Simulation summary

Crystal	System	Method	Average length of the stretching bonds [Å]
hydroxylated α-cristobalite SiO2(101) (single silanols, 4.9 OH/nm²)	band of the O-H stretch of weakly hydrogen-bonded OH bonded to Si (one mode per cell) at the reacting site before the step O-SiMe3* + ZrCp(NMe2)3 → O-Zr(C5H5)(NMe2)2* + SiMe3(NMe2) (earlier: SiMe3(NMe2) binds at O-H and loses NMe2 as HNMe2), 1.6 nm² cell	rev-vdW-DF2	0.981